Calculated properties

## BaY2O4 (Fd-3m)
PET-OMAD-S (machine-learned potential) results
remark: without LO-TO splitting
maximum zone-center phonon frequency (no LO-TO splitting): 548 1/cm